| Formula | Space group | System | Functional | Remark | Result |
|---|---|---|---|---|---|
| O6Rh2W | #136 | - | r²SCAN + SOC | The undoped crystal's own electrons and holes change the coefficient by 10 μV/K or more up to 10²⁰ per cm³ at 300 K, up to 10²¹ at 600 K and up to 10²¹ at 900 K, and the second set's often at heavier doping and lower temperature too. Those values, of which some even have their sign reversed, hang on the gap, and on giving electrons and holes the same relaxation time. r2SCAN usually makes a gap too narrow. HSE06 gives these bands a gap of 1.21 eV | Seebeck coefficient along c at zero doping and T = 600 K 3 μV/K |
| BiF6KRb | #163 | - | HSE06 | - | theoretical energy band gap 1.54 eV |
| Cr2NRu | #160 | - | r²SCAN + SOC | - | magnetocrystalline anisotropy coefficient 0.14 MJ/m³; E_MCA 0.019 meV per magnetic atom |
| Al5Fe10Ga | #97 | - | r²SCAN + SOC | - | orbital moment of Ga for c-axis magnetisation -0.004 μ_B; orbital contribution to the Ga magnetic moment with spins oriented along the a axis -0.002 μ_B |
| BCu2GaSe4 | #82 | - | GW (G0W0@r²SCAN) | - | theoretical energy band gap 2.13 eV |
| MgFeCo2C | C2/m | - | r²SCAN + SOC | - | m_orb(Fe) for M ∥ [0.16 0 1] 0.076 μ_B; m_orb(Co) for M ∥ [0.16 0 1] 0.054 μ_B; m_orb(Fe) for M ∥ [1 0 −0.24] 0.043 μ_B; m_orb(Co) for M ∥ [1 0 −0.24] 0.061 μ_B |
| Mn2IrPt9 | P4/mmm | - | r²SCAN | - | absolute value of eQV_zz/h at the iridium nucleus 25.1 MHz; highest Ir NQR frequency 12.6 MHz |
| AuBaSc | #129 | 197Au Mössbauer spectrum | r²SCAN | - | Au quadrupole splitting -0.39 mm/s; principal EFG component V_zz at the Au site -3.72 ×10²¹ V/m²; electric field gradient asymmetry η at the gold nucleus 0.00 |
| Ge2La5Si | #140 | - | r²SCAN | - | principal EFG component V_zz at the Si site -0.17 ×10²¹ V/m² |
| cubic Nb3Sn | - | - | MS2 | - | net spin moment 0.00 Bohr magnetons per atom |
| ilmenite-type GeO3Zn | #148 | zinc self-interstitial (Zn_i), in the growth regime where the defect forms most readily | r²SCAN with HSE06 band edges | further charges may be stable | formation energy (E_F = E_g/2) 0.36 eV |
| AuClIn2S3 | #166 | 197Au Mössbauer spectrum | r²SCAN | - | Au quadrupole splitting 4.32 mm/s; principal EFG component V_zz at the Au site 40.7 ×10²¹ V/m²; electric field gradient asymmetry η at the gold nucleus 0.00 |
| CoPdPtAu | P4mm | - | r²SCAN + SOC | - | orbital moment of Pd for c-axis magnetisation 0.036 μ_B; orbital moment of Pt for c-axis magnetisation 0.088 μ_B; orbital contribution to the Pd magnetic moment with spins oriented along the a axis 0.028 μ_B; orbital contribution to the Pt magnetic moment with spins oriented along the a axis 0.104 μ_B |
| Cu10Fe2S13Sb4 | #121 | - | r²SCAN | - | T_CW 78 K |
| AuCo3Zr8 | #21 | - | r²SCAN | - | principal EFG component V_zz at the Au site -8.02 ×10²¹ V/m²; electric field gradient asymmetry η at the gold nucleus 0.98; absolute value of eQV_zz/h at the gold nucleus 106 MHz; highest Au NQR frequency 61.0 MHz |
| La4N2Zn | #63 | - | r²SCAN | - | formation energy per atom -0.91 eV atom⁻¹ |
| CuRhS4Sn | #74 | hole-type charge carriers | HSE06 + SOC | - | Seebeck coefficient at 900 K and a carrier concentration of 1e+18 cm⁻³ 789 μV/K; Seebeck coefficient at 900 K and a carrier concentration of 1e+19 cm⁻³ 592 μV/K; Seebeck coefficient at 900 K and a carrier concentration of 1e+20 cm⁻³ 395 μV/K; Seebeck coefficient at 900 K and a carrier concentration of 1e+21 cm⁻³ 208 μV/K |
| monolayer SnSe on TiN(110) | - | - | r²SCAN+rVV10 | the sheet didn't stay whole | height of the monolayer above the substrate surface 2.179 Å |
| Ge2Lu2O7 | #12 | hole-type charge carriers | HSE06 + SOC | - | Seebeck coefficient at 600 K and a carrier concentration of 1e+18 cm⁻³ 797 μV/K; Seebeck coefficient at 600 K and a carrier concentration of 1e+19 cm⁻³ 598 μV/K; Seebeck coefficient at 600 K and a carrier concentration of 1e+20 cm⁻³ 401 μV/K; Seebeck coefficient at 600 K and a carrier concentration of 1e+21 cm⁻³ 208 μV/K |
| Cd2IrNa3O6 | #12 | 193Ir Mössbauer spectrum | r²SCAN | - | Ir quadrupole splitting 2.25 mm/s; principal EFG component V_zz at the Ir site 14.6 ×10²¹ V/m²; electric field gradient asymmetry η at the iridium nucleus 0.06 |
| ZrCo2Ga5 | I4/mmm | - | r²SCAN + SOC | - | magnetocrystalline anisotropy coefficient -0.19 MJ/m³ |
| Br3ORb6 | #167 | - | r²SCAN+rVV10 | - | first-neighbor distance r(Rb–O) 2.71 Å; first-neighbor distance r(Rb–Br) 3.48 Å |
| Ge4MnNi3Sr2 | #115 | - | r²SCAN + SOC | - | magnetocrystalline anisotropy coefficient 0.057 MJ/m³; E_MCA 0.063 meV per magnetic atom |
| Hf3O8Ti | #2 | missing hafnium atom (v_Hf), Wyckoff 2i, x = 0.22, y = 0.29, z = 0.48, growth conditions giving the defect its lowest formation energy | r²SCAN with HSE06 band edges | - | defect formation energy at the valence band maximum (q = +1) 5.36 eV; defect formation energy at the valence band maximum (q = 0) 6.32 eV; defect formation energy at the valence band maximum (q = -1) 7.66 eV; defect formation energy at the valence band maximum (q = -4) 13.05 eV |
| La4O4S3 | #38 | - | r²SCAN | - | polaron effective mass m_p* (holes) 4.3 m_0 |
| Ba2Fe3O8 | #2 | - | r²SCAN+U | - | pressure coefficient of the band gap dE_g/dP -5.8 meV/GPa; theoretical band-gap deformation potential dE_g/d ln V 0.51 eV; theoretical change in the smallest direct energy gap per unit volumetric strain 0.36 eV; d ln M/d ln V 0.22 |
| ScTi2AuN | P4/mmm | 197Au Mössbauer spectrum | r²SCAN | - | Au quadrupole splitting -0.29 mm/s; principal EFG component V_zz at the Au site -2.72 ×10²¹ V/m²; electric field gradient asymmetry η at the gold nucleus 0.28 |
| CaFNSr | #160 | nitrogen on the fluorine site (N_F), in the growth regime where the defect forms most readily | r²SCAN with HSE06 band edges | further charges may be stable | formation energy (E_F = E_g/2) 0.90 eV |
| LaAuSb2 | P4/nmm | holes | r²SCAN + SOC | The undoped crystal's own electrons and holes change the coefficient by 10 μV/K or more up to 10²¹ per cm³ at 300 K, up to 10²¹ at 600 K and up to 10²¹ at 900 K, and the second set's often at heavier doping and lower temperature too. Those values, of which some even have their sign reversed, hang on the overlap, and on giving electrons and holes the same relaxation time. r2SCAN can close a real gap. HSE06 gives these bands no gap | Seebeck coefficient at 600 K and a carrier concentration of 1e+18 cm⁻³ -20 μV/K; Seebeck coefficient at 600 K and a carrier concentration of 1e+20 cm⁻³ -22 μV/K |
| Ca4InIr | #15 | - | r²SCAN | - | principal EFG component V_zz at the Ir site -39.9 ×10²¹ V/m²; electric field gradient asymmetry η at the iridium nucleus 0.07; absolute value of eQV_zz/h at the iridium nucleus 787 MHz; highest Ir NQR frequency 394 MHz |
| BaMg(CO3)2 | R-3 | Ba vacancy | HSE06 | further charges may be stable | (0/-) level relative to the valence band maximum 0.49 eV; (0/-) level's depth below the conduction band minimum 5.76 eV |
| CaIn4Rh | #51 | CB electrons | r²SCAN + SOC | The undoped crystal's own electrons and holes change the coefficient by 10 μV/K or more up to 10²¹ per cm³ at 300 K, up to 10²¹ at 600 K and up to 10²¹ at 900 K, and the second set's often at heavier doping and lower temperature too. Those values, of which some even have their sign reversed, hang on the overlap, and on giving electrons and holes the same relaxation time. HSE06 gives these bands no gap | Seebeck coefficient at 900 K and a carrier concentration of 1e+18 cm⁻³ 6 μV/K; Seebeck coefficient at 900 K and a carrier concentration of 1e+19 cm⁻³ 6 μV/K; Seebeck coefficient at 900 K and a carrier concentration of 1e+20 cm⁻³ 6 μV/K; Seebeck coefficient at 900 K and a carrier concentration of 1e+21 cm⁻³ 7 μV/K |